Computed values

clean GaAs(001)-c(4×4)α surface, reaction H2O(g) → OH* + H* (dissociative adsorption; OH goes to the Ga atom and H to the As atom) at the two atoms of one dimer (bare Ga and bare As), central dimer of the block, 1.28 nm² surface cell by r2SCAN+rVV10 => TS distance between the O and Ga atoms that become bonded 1.91 angstrom, TS distance between the H and As atoms that become bonded 1.66 angstrom, TS bond length of the O–H bond that is cleaved 1.53 angstrom, lower bound on ν‡ (imaginary mode, absolute value) 1014 cm^-1